DFT results

Calculations on interstitial H near the interface of SiO2 on the polar faces of 4H-SiC (1.2 Å into the amorphous SiO2 from interface 1, the Si face, (0001), of 4H-SiC against SiO2, bonded to 1 C at charge +2, bonded to 1 Si at charge -1) with HSE06 hybrid DFT (remark: one site in one model; one charge is only metastable; includes a wider rearrangement of the stack; this method missed its lab check; includes rebonding) yield an E_opt(+2 → +1) above EV of 4H-SiC of 1.59 eV, an E_relax after vertical transition (+2 → +1) of 1.96 eV and a ΔQ (+2/+1) of 6.0 amu^½ Å.